{"formula": "TiSi5C6", "sg": "P3m1", "xc": "PBE", "unit-cell edge length a [Å]": 3.124, "cell length c [Å]": 15.52, "crystal density [g/cc]": 3.296, "mean distance to the closest neighbouring atom [Å]": 1.908}
{"formula": "ZrNb₂MoN₄", "sg": "Cm", "case": "under biaxial strain of +2% in the (100) plane", "xc": "r2SCAN", "unit-cell edge length a [Å]": 12.51, "b-axis lattice constant [Å]": 3.055, "cell length c [Å]": 5.197, "crystal density [g/cc]": 7.839, "mean distance to the closest neighbouring atom [Å]": 2.223, "shortest Zr–X distance (X in the first shell) [Å]": 2.271}